Crystal; Case; Method; Remark; Result
Si(100)-(2×1):H with one H on each dimer atom; etch step (*Si)2(*SiH)SiH + HF(g) + HF(g) → (*Si)2(*SiH)SiF + HF(g) + H2(g) (HF replacing H, with a second HF as the proton's relay), surface unit cell of 1.18 nm²; r2SCAN+rVV10; this method missed its lab check on barriers; "energy barrier from the adsorbed state 1.17 eV; transition state energy with respect to the separated reactants 0.59 eV; backward barrier from the adsorbed product state 2.04 eV"
α-cristobalite SiO2(101) with 4.9 single silanols per nm²; "reaction O-WCl4* + GeH4 → O-WHCl3* + GeH3Cl (ligand swap with a co-reactant; following O-H* + WCl5 → O-WCl4* + HCl; the grafted W is bonded to one O and one OH of the surface), 1.63 nm² cell"; RPBE//r2SCAN+rVV10; not checked against measurements; "energy barrier measured from the adsorbed state 0.79 eV; E_TS relative to separated reactants 0.78 eV; backward barrier from the adsorbed products 0.52 eV"